Simulation summary

α-cristobalite SiO2(101) at a hydroxyl coverage of 4.9 nm⁻² (one OH per silanol Si), reaction O-GeCl3* + NH3 → O-GeCl2(NH2)* + HCl (co-reactant's ligand exchange; following O-H* + GeCl4 → O-GeCl3* + HCl; the grafted Ge is bonded to one O of the surface), 1.63 nm² cell | transition-state theory on r2SCAN+rVV10 (remark: this method missed its lab check on barriers; the products lie above the transition state) | log10 k for the surface reaction of the adsorbed reactant (k in s⁻¹, 300 °C): 7.7 | log10 k for the surface reaction of the adsorbed reactant (k in s⁻¹, 400 °C): 8.4
monoclinic HfO2 (P21/c), Pb on Hf's site, charge +1, spin 1/2, about C1 symmetry, nucleus: Pb with 7 O at 2.10 to 2.35 Å, part of the defect, 2.35 Å from the atom with the most spin | DD-PBE0 on HSE06 geometries (remark: the isotropic part lacks core polarization) | isotropic ²⁰⁷Pb hyperfine coupling a: -66.6 MHz | anisotropic ²⁰⁷Pb hyperfine constant b (A∥ = a + 2b): -5.24 MHz